formula, symmetry, case, functional, result
ZrV2B2, "I4/mmm, no. 139", "tantalum-on-vanadium substitution, 1 in 10", r2SCAN meta-GGA, mean density of states in a window of roughly ±0.4 eV centred on EF 0.487 states/eV per atom
LaNiO3, R-3c, "Sc substituting for Ni, 25% Sc", HSE06 hybrid DFT, mean density of states in a window of roughly ±0.4 eV centred on EF 0.112 states/eV per atom; spin polarisation near the Fermi level 100 %; total spin magnetic moment of the cell 3 μB; largest local spin magnetic moment μ_spin 1.469 μB
LaZnRhGe2, I-4m2, "neutral Ge vacancy, 25-atom cell", SG4, mean density of states in a window of roughly ±0.4 eV centred on EF 0.584 states/eV per atom
h-W2N3, -, "chromium-on-tungsten substitution, 1 in 16", r²SCAN+rVV10, mean density of states in a window of roughly ±0.4 eV centred on EF 0.374 states/eV per atom
ScRuGa, P-62m, "neutral Ga vacancy (next to 3 Ru and 6 Sc), 27-atom cell", GGA-PBEsol, mean density of states in a window of roughly ±0.4 eV centred on EF 0.558 states/eV per atom
Mg5AgSn4, "P4/mmm, no. 123", "neutral antisite magnesium on the tin sublattice (site 1 of 2), 40-atom cell", GGA-PBEsol, mean density of states in a window of roughly ±0.4 eV centred on EF 0.431 states/eV per atom
hcp Rh, -, "neutral vacancy, 36-atom cell", GGA-PBEsol, mean density of states in a window of roughly ±0.4 eV centred on EF 1.639 states/eV per atom
NbVP, "P31m, no. 157", "molybdenum-on-vanadium substitution, 1 in 9", HSEsol+SOC, mean density of states in a window of roughly ±0.4 eV centred on EF 0.337 states/eV per atom
Hf5Ge3, "P63/mcm, no. 193", "titanium-on-hafnium substitution (8-fold site), 10% Ti", PBEsol+SOC, mean density of states in a window of roughly ±0.4 eV centred on EF 0.547 states/eV per atom
Sn3Ge2, "Cm, no. 8", "antimony-on-germanium substitution (next to 3 Ge and 1 Sn), 1 in 12", HSEsol, mean density of states in a window of roughly ±0.4 eV centred on EF 0.117 states/eV per atom
Zr4N3, "Cmmm, no. 65", -, GGA-PBEsol, mean density of states in a window of roughly ±0.4 eV centred on EF 0.388 states/eV per atom
NbSi4C5, "I-4m2, no. 119", -, r2SCAN meta-GGA, mean density of states in a window of roughly ±0.4 eV centred on EF 0.289 states/eV per atom
ZrTi2Ni9, "C2/m, no. 12", -, r2SCAN meta-GGA, mean density of states in a window of roughly ±0.4 eV centred on EF 0.308 states/eV per atom
MoSiC2, "P1, no. 1", "neutral antisite silicon on the molybdenum sublattice (site 1 of 3), 24-atom cell", OFR2, mean density of states in a window of roughly ±0.4 eV centred on EF 0.328 states/eV per atom
SrCu, "Pnma, no. 62", "neutral copper monovacancy (site 1 of 2), 32-atom cell", r²SCAN+SOC, mean density of states in a window of roughly ±0.4 eV centred on EF 0.554 states/eV per atom
Co7Ge2Si2, "P3m1, no. 156", "neutral silicon monovacancy (8-fold site), 33-atom cell", HSE06 hybrid DFT, mean density of states in a window of roughly ±0.4 eV centred on EF 0.271 states/eV per atom; spin polarisation near the Fermi level 4.65 %; total spin magnetic moment of the cell 27.04 μB; largest local spin magnetic moment μ_spin 2.183 μB